Computed values

PET-OMat-S (machine-learned potential) run on Ta4CP2N [P-3m1, trigonal] finished: volume per atom = 14 Å3/atom
GFN1-xTB (tight binding) run on GeSi3C4 [P-4m2, tetragonal] finished: volume per atom = 12 Å3/atom
AM05 run on LiTiPdIn [F-43m] finished: volume per atom = 16 Å3/atom
GGA-PBEsol run on LaCuSe2 [C2/m, monoclinic] finished: calculated E_gap = 1.4 eV
GGA-PBEsol run on CaMg2NBi [P4/mmm], on the lattice of CaMg2NSb finished: reflectance (589 nm) = 40.76 %, refractive index at a wavelength of 589 nm = 4.125, k at 589 nm = 1.260, refractive index at a wavelength of 193 nm = 1.338, k at 193 nm = 2.056
r²SCAN run on HfZn2Si [P4/mmm, tetragonal] finished: volume per atom = 15 Å3/atom
r²SCAN run on Ba3Sr3P3ICl2 [Cm, monoclinic], -2.4% (001) biaxial strain (remark: without LO-TO splitting) finished: highest Γ-point phonon frequency = 259 1/cm
TPSSh run on K2BaTa2O7 [I4/mmm, tetragonal], external pressure of 8 GPa finished: calculated E_gap = 3.1 eV
GGA-PBEsol run on BeCN2 [I-4m2, tetragonal] finished: E_form = -0.5 eV per atom
r²SCAN run on Sr3SSe2 [P-3m1, trigonal], under uniaxial strain of +1% in the [1-100] direction, other dimensions fixed finished: strain-induced change in total energy = 0.790 meV/atom, tension-positive uniaxial stress = 0.844 GPa
GGA-PBEsol run on CdZn4SSe4 [I-4m2, tetragonal] finished: directionally averaged hole effective mass (harmonic mean) = 0.235 m₀, Voigt–Reuss–Hill shear modulus = 25.86 GPa, E_VRH = 68.42 GPa, elastic modulus C11 = 106.0 GPa, elastic modulus C12 = 32.58 GPa
r²SCAN run on Sc3Ti3W2Zn4 [I4/mmm, tetragonal] finished: volume per atom = 17 Å3/atom
LAK run on Sc2IrZn [Fm-3m, cubic] finished: E_form = -0.8 eV per atom
GGA-PBEsol run on KLaZr2O6 [P4/mmm, tetragonal] finished: B0 = 167 GPa
GGA-PBEsol run on SnGe [Imm2, orthorhombic] finished: volume per atom = 29 Å3/atom
PET-OMat-S (machine-learned potential) run on Cd4HgS4Te [Imm2, orthorhombic], -2% (001) biaxial strain finished: strain-induced change in total energy = 3.164 meV/atom, average of the two in-plane principal stresses (tension taken as positive) = -0.903 GPa